Simulation summary

Q: What does LAK ΔSCF on r2SCAN geometries give for a Ga atom (neighbours O at 1.83, 1.83, 1.90 and 1.92 Å; nearest metal In at 3.22 Å; 2.23 Å from the defect) at interstitial H (charge +1; as a hydroxyl; nearest metals Ga at 2.2 Å, Ga at 2.5 Å, In at 2.7 Å, In at 2.8 Å and Ga at 2.8 Å) in amorphous In-Ga oxide (In:Ga = 2:1) (remark: not checked against measurements; a learned potential made the glass; without the cell's charged background, about 0.2 eV higher per unit of positive charge)?
A: The Ga 2p XPS binding energy shift vs. the mean over Ga atoms in the defect-free film is 0.29 eV.

Task: estimate the HSE06 ΔSCF on r2SCAN geometries result for a Ga atom (neighbours O at 1.85, 1.85 and 1.87 Å; H at 1.54 Å; nearest metal Ga at 3.04 Å; 1.54 Å from the defect) at an O vacancy holding one H (charge -1; as H on metal; the missing O was bonded to 1 In and 2 Ga; nearest metals Ga at 1.6 Å, Ga at 2.0 Å, In at 2.2 Å, Ga at 3.3 Å and Ga at 3.3 Å) in a-In-Ga-O (cation ratio In:Ga = 1:5) (remark: not checked against measurements; a learned potential made the glass; metals trap two of the electrons, and in HSE06 such forms are almost never as stable as charge +1; without the cell's charged background, about 0.2 eV higher per unit of positive charge).
Answer: Ga 2p XPS binding energy shift vs. the mean over Ga atoms in the defect-free film -0.69 eV

Task: estimate the LAK ΔSCF on r2SCAN geometries result for a Ga atom (neighbours O at 1.80, 1.83 and 1.89 Å; H at 1.65 Å; nearest metal Zn at 3.11 Å; 1.65 Å from the defect) at an O vacancy holding one H (charge -1; as H on metal; the missing O was bonded to 2 Ga and 2 Zn; nearest metals Ga at 1.7 Å, Zn at 2.1 Å, Ga at 2.3 Å, Zn at 2.4 Å and Zn at 2.8 Å) in a-Ga-Zn-O (cation ratio Ga:Zn = 1:1) (remark: not checked against measurements; a learned potential made the glass; it may ionize in a larger cell; metals trap two of the electrons; without the cell's charged background, about 0.2 eV higher per unit of positive charge).
Answer: Ga 2p XPS binding energy shift vs. the mean over Ga atoms in the defect-free film -0.21 eV

Task: estimate the LAK ΔSCF on r2SCAN geometries result for a Ga atom (with a share of the trapped electrons; neighbours O at 1.85, 2.01 and 2.08 Å; nearest metal Zn at 2.57 Å; 1.59 Å from the defect) at an O vacancy with one H 2.1 Å away (charge -1; as H on metal; the missing O was bonded to 1 In, 1 Ga and 1 Zn; the metals nearest to the vacant site are Zn at 1.5 Å, Ga at 1.6 Å, In at 2.4 Å, Ga at 3.1 Å and Zn at 3.3 Å) in amorphous In-Ga-Zn oxide (In:Ga:Zn = 1:3:2) (remark: not checked against measurements; a learned potential made the glass; the structure isn't a minimum in HSE06; metals trap two of the electrons, and in HSE06 such forms are almost never as stable as charge +1; without the cell's charged background, about 0.2 eV higher per unit of positive charge).
Answer: Ga 2p XPS binding energy shift vs. the mean over Ga atoms in the defect-free film -0.49 eV

Q: What does r2SCAN ΔSCF give for a Ga atom (with a share of the trapped electrons; neighbours O at 1.83, 1.97 and 2.00 Å; nearest metal Ga at 2.46 Å; 2.41 Å from the defect) at interstitial H (charge -1; as a hydroxyl; nearest metals Zn at 2.4 Å, Ga at 2.4 Å, Ga at 2.4 Å, Zn at 2.5 Å and Ga at 2.6 Å) in a-Ga-Zn-O (cation ratio Ga:Zn = 2:1) (remark: not checked against measurements; a learned potential made the glass; metals trap two of the electrons; includes a lasting rearrangement of the glass; without the cell's charged background, about 0.2 eV higher per unit of positive charge)?
A: The Ga 2p XPS binding energy shift vs. the mean over Ga atoms in the defect-free film is -0.38 eV.

Task: estimate the PBEsol ΔSCF on HSE06 geometries result for a Ga atom (bonded to 3 N at 1.93 to 1.99 Å and 1 O at 1.96 Å; bonded to the added O; 0.8 Å into the GaN from the interface at the Ga face (0001) of GaN) at a Ga dangling bond (backed by three N) with added O (charge -1; 0.2 Å into the GaN from the interface at the Ga face (0001) of GaN) in a stack of SiO2/GaN stack with interfaces on the polar GaN faces (remark: atoms' shifts narrowly missed their lab check; one small model of the interface).
Answer: EB(Ga 2p, with defect) − EB(Ga 2p, same atom without defect) 0.09 eV, Ga 2p initial-state shift referenced to the same atom without the defect -0.08 eV and ΔEB^final(Ga 2p), screening term only, vs. the same atom without the defect 0.17 eV

Q: What does HSE06 ΔSCF on r2SCAN geometries give for a Ga atom (neighbours O at 1.82, 1.82 and 1.88 Å; H at 1.62 Å; nearest metal Zn at 2.85 Å; 1.62 Å from the defect) at an O vacancy holding one H (charge +1; as H on metal; the missing O was bonded to 1 Ga and 3 Zn; nearest metals Ga at 1.7 Å, Zn at 2.0 Å, Zn at 2.1 Å, Zn at 2.6 Å and Zn at 3.4 Å) in amorphous oxide with a metal composition of In:Ga:Zn = 1:3:6 (remark: not checked against measurements; a learned potential made the glass; without the cell's charged background, about 0.2 eV higher per unit of positive charge)?
A: The Ga 2p XPS binding energy shift vs. the mean over Ga atoms in the defect-free film is 0.05 eV.

Task: estimate the LAK ΔSCF on r2SCAN geometries result for a Ga atom (neighbours O at 1.83, 1.85, 1.85, 2.01 and 2.17 Å; nearest metal Ga at 2.93 Å) in amorphous oxide with a metal composition of In:Ga:Zn = 1:4:1 (quenched structure 7, no defects) (remark: not checked against measurements; a learned potential made the glass).
Answer: Ga 2p XPS binding energy shift vs. the mean over Ga atoms in the defect-free film -0.15 eV

Q: What does r2SCAN ΔSCF give for N on P's site next to a vacancy of P in zinc-blende GaP (F-43m) (charge +1, atom: Ga with 1 N at 1.96 Å and 2 P at 2.34 Å, 2.0 Å from the defect) (remark: such values missed their lab check, which had only other elements; one k-point can split like atoms by about 0.3 eV)?
A: The Ga 2p XPS chemical shift relative to the defect-free host is 1.09 eV, the initial-state component of the gallium 2p XPS chemical shift, referenced to the defect-free host is 1.03 eV and the final-state term of the Ga 2p CLS (referenced to the defect-free bulk) is 0.06 eV.

Task: estimate the LAK ΔSCF on r2SCAN geometries result for a Ga atom (with a share of the trapped electrons; neighbours O at 1.91, 1.92 and 2.09 Å; nearest metal In at 2.82 Å; 2.26 Å from the defect) at an O vacancy holding one H (charge -1; as H on metal; the missing O was bonded to 1 In, 1 Ga and 1 Zn; nearest metals In at 1.8 Å, Zn at 2.1 Å, Ga at 2.3 Å, In at 3.2 Å and In at 3.3 Å) in amorphous oxide with a metal composition of In:Ga:Zn = 2:3:1 (remark: not checked against measurements; a learned potential made the glass; it may ionize in a larger cell; metals trap two of the electrons, and in HSE06 such forms are almost never as stable as charge +1; includes a lasting rearrangement of the glass; without the cell's charged background, about 0.2 eV higher per unit of positive charge).
Answer: Ga 2p XPS binding energy shift vs. the mean over Ga atoms in the defect-free film -0.48 eV

Task: estimate the r2SCAN ΔSCF on HSE06 geometries result for a Ga atom (bonded to 5 O at 1.88 to 2.05 Å; 3.1 Å from the defect's centre; 3.5 Å into the amorphous In3GaZn2O8 from the interface) at an O vacancy with added 2 H (charge +4; 2.1 Å into the amorphous In3GaZn2O8 from the interface) in a stack of a-HfO2 on a-In3GaZn2O8 (remark: atoms' shifts narrowly missed their lab check; one small model of the interface; includes a wider rearrangement of the stack; the passivant doesn't stay bonded at the defect).
Answer: EB(Ga 2p, with defect) − EB(Ga 2p, same atom without defect) 0.70 eV

Q: What does r2SCAN ΔSCF give for a pair made of C at the As position and antisite As on the Ga sublattice in GaAs (charge -1, atom: Ga with 1 C at 2.05 Å and 3 As at 2.49 to 2.52 Å, 2.0 Å from the defect) (remark: such values missed their lab check, which had only other elements; one k-point can split like atoms by about 0.3 eV)?
A: The Ga 2p XPS chemical shift relative to the defect-free host is -0.32 eV, the initial-state component of the gallium 2p XPS chemical shift, referenced to the defect-free host is -0.35 eV and the final-state term of the Ga 2p CLS (referenced to the defect-free bulk) is 0.03 eV.